First-principles data

When a neutral In interstitial in Ag12CuIn3 [P4/mmm] (32-atom cell) is calculated with HSE03, the DOS near EF (about ±0.4 eV) is 0.256 states/eV per atom.
When MgPt4Zn2Ge [P4/mmm] is calculated with SCAN+rVV10, the DOS near EF (about ±0.4 eV) is 0.254 states/eV per atom.
When P substituting for C (site 1 of 2) in Ti2CN [P-1] (1 in 6) is calculated with r2SCAN meta-GGA, the DOS near EF (about ±0.4 eV) is 0.338 states/eV per atom.
When PbSnCrHf6 [P-6, hexagonal] is calculated with DFT (PBEsol), the DOS near EF (about ±0.4 eV) is 0.851 states/eV per atom and the ΔH_mix relative to Hf6CrSn2 (P-62m) and Hf6CrPb2 (P-62m) is -0.035 meV per atom.
We ran r2SCAN meta-GGA on a neutral tellurium-site vacancy (V_Te) in Y4As3Te [Pmmm, orthorhombic] (32 atoms per supercell) and found that its DOS near EF (about ±0.4 eV) is 0.259 states/eV per atom.
When Hf2Ti2GeSi7 [C2] is calculated with r2SCAN meta-GGA, the DOS near EF (about ±0.4 eV) is 0.326 states/eV per atom.
We ran DFT-LDA on a neutral scandium-site vacancy (V_Sc) (site 1 of 3) in Sc5S7 [C2/m, monoclinic] (36 atoms per supercell) and found that its DOS near EF (about ±0.4 eV) is 0.049 states/eV per atom.
We ran DFT (PBEsol) on ZrAuGa [Pnma] and found that its DOS near EF (about ±0.4 eV) is 0.390 states/eV per atom.
When a neutral magnesium antisite on the palladium site (Mg_Pd) (next to 6 Au, 2 Mg and 4 Pd) in Au5Pd5Mg2 [C2/m, monoclinic] (36 atoms per supercell) is calculated with HSE12, the DOS near EF (about ±0.4 eV) is 0.230 states/eV per atom.
We ran DFT (PBEsol) on a substitutional gold impurity (Au_Sb) in rhombohedral Sb [R-3m, rhombohedral] (6.25% Au substitution) and found that its DOS near EF (about ±0.4 eV) is 0.464 states/eV per atom.
When a neutral Zn-on-Pd antisite in Pd2AuZn3 [P4/mmm] (24-atom cell) is calculated with DFT-LDA, the DOS near EF (about ±0.4 eV) is 0.323 states/eV per atom.
We ran vdW-DF2 on Au8Pd3 [C2/m, monoclinic] and found that its DOS near EF (about ±0.4 eV) is 0.314 states/eV per atom.
We ran DFT-LDA on neutral interstitial hydrogen (H_i) in Ni6PtGe [P-6m2, hexagonal] (24 atoms per supercell) and found that its DOS near EF (about ±0.4 eV) is 1.471 states/eV per atom, its spin polarisation near the Fermi level is -3.43 % and its max. atomic spin moment ms is 0.074 μ_B.
When a neutral oxygen-site vacancy (V_O) (next to 2 Ga and 1 Sb) in Ga2MnSbO8 [Cmmm, orthorhombic] (24 atoms per supercell) is calculated with r2SCAN meta-GGA, the DOS near EF (about ±0.4 eV) is 0.001 states/eV per atom, the M_tot per cell is 6 μ_B and the max. atomic spin moment ms is 2.627 μ_B.
When zirconium replacing niobium (Zr_Nb) (7-fold site) in Nb3B4 [C2/m, monoclinic] (1 of 15 replaced) is calculated with r2SCAN+SOC, the DOS near EF (about ±0.4 eV) is 0.276 states/eV per atom.
We ran HSE06 hybrid DFT on Al3CuNb2 [P6_3/mmc, hexagonal] and found that its DOS near EF (about ±0.4 eV) is 0.182 states/eV per atom.
When protactinium replacing uranium (Pa_U) in UYO4 [I4_1/amd, tetragonal] (1 of 4 replaced) is calculated with LDA+U (remark: doubtful), the DOS near EF (about ±0.4 eV) is 0.007 states/eV per atom.
We ran HSEsol on Fe13Si2 [C2/m, monoclinic] and found that its DOS near EF (about ±0.4 eV) is 0.327 states/eV per atom, its spin polarisation near the Fermi level is -26.35 % and its max. atomic spin moment ms is 2.909 μ_B.
We ran optB86b-vdW on cadmium replacing silver (Cd_Ag) in ZnAgCaSi2 [I-4m2, tetragonal] (1 of 5 replaced) and found that its DOS near EF (about ±0.4 eV) is 0.191 states/eV per atom.
We ran DFT-LDA on vanadium replacing aluminum in B20 AlPt [P2_13, cubic] (1 of 32 replaced) and found that its DOS near EF (about ±0.4 eV) is 0.205 states/eV per atom.
We ran r2SCAN+D3(BJ) on boron replacing carbon (B_C) (site 1 of 2) in AlTi4C3 [P6_3/mmc, hexagonal] (16.7% B substitution) and found that its DOS near EF (about ±0.4 eV) is 0.356 states/eV per atom.
We ran r2SCAN meta-GGA on CaIrGaSn [Cmc21] and found that its DOS near EF (about ±0.4 eV) is 0.423 states/eV per atom.
When phosphorus replacing selenium (P_Se) (site 4 of 4) in Pt4SSe4Te3 [P1, triclinic] (1 of 8 replaced) is calculated with optPBE-vdW (remark: doubtful: the average over energy may be far from the value at the Fermi level itself, and can even change the other way), the DOS near EF (about ±0.4 eV) is 0.333 states/eV per atom.
When ZnCuPt2 [I4/mmm, tetragonal] is calculated with DFT (PBEsol), the DOS near EF (about ±0.4 eV) is 0.438 states/eV per atom.